{"compound": "Al2O3 on Ga-terminated GaAs(001)", "system": "Ga dangling bond (backed by two As and one O) with added Cl (charge 0; 0.2 Å into the GaAs from the interface; nearest its centre are Cl at 1.1 Å, Ga at 1.1 Å and O at 2.4 Å) in a stack", "method": "PBEsol on HSE06 geometries", "remark": "atoms' shifts narrowly missed their lab check; one small model of the interface", "initial-state shift in the 2p binding energy of one gallium atom caused by the defect centered 1.1 Å away [eV]": 0.35, "initial-state shift in the 1s binding energy of one oxygen atom caused by the defect centered 2.4 Å away [eV]": 0.21, "initial-state shift in the 3d binding energy of one arsenic atom caused by the defect centered 2.7 Å away [eV]": 0.05, "initial-state shift in the 3d binding energy of one arsenic atom caused by the defect centered 3.0 Å away [eV]": 0.10, "initial-state shift in the 2p binding energy of one aluminum atom caused by the defect centered 3.3 Å away [eV]": 0.09, "initial-state shift in the 1s binding energy of one oxygen atom caused by the defect centered 3.3 Å away [eV]": -0.09}